[r2SCAN] SnFe₆Si [No. 123], under uniaxial strain of +3.6% in the [110] direction: net magnetic moment μ = 1.72 μB per atom
[M08-HX] C6H12Se2 [P-1], at 0.5 GPa: calculated lowest direct band-gap energy E_dir = 5.281 eV